First-principles data

* C27H22N2O (P-1), at 2 GPa: LDA electron effective mass m* 1.93 m_0
* Sn<sub>2</sub>ZrO<sub>6</sub> (P-31m): r2SCAN-L electron effective mass m* 0.40 m_0
* Bi<sub>2</sub>Ba<sub>5</sub>OTe (P4/mmm): LDA electron effective mass m* 0.16 m_0
* Al<sub>2</sub>Rb<sub>2</sub>As<sub>2</sub>O (C2/m): PBEsol+D3(BJ) electron effective mass m* 0.32 m_0
* PtSnSSe<sub>3</sub> (Pm): r2SCAN+D3(BJ) (remark: doubtful) electron effective mass m* 0.38 m_0
* ZnGaSbS (R3m): HLE16 electron effective mass m* 0.14 m_0
* Ge4Sn2STe5 (P3m1): TASK electron effective mass m* 0.12 m_0
* ZnSe (P42/mnm), +1.5% biaxial strain in the (100) plane: GLLB-SC electron effective mass m* 0.13 m_0 [experimental value: unstrained ZnSe (phase not stated): electron mass = 0.16 m_e (4.2 K, photoluminescence)]